DFT-PBEsol run on KMgCuS2 (P2/c), at 3 GPa finished: computed smallest direct gap = 1.946 eV